Compound; Symmetry; Theory; Arithmetic mean of the Voigt and Reuss shear moduli [GPa]; Isotropic Young's modulus in the Voigt–Reuss–Hill (VRH) scheme [GPa]; Highest zone-center phonon frequency of the computed cell [1/cm]; ν_VRH; Longitudinal sound speed in the polycrystalline material [km/s]; Polycrystalline transverse sound velocity [km/s]
monoclinic Ag2TiS3; Cc; PET-OMAD-S (machine-learned potential); 9.63; 26.47; 432.3; 0.374; 3.211; 1.438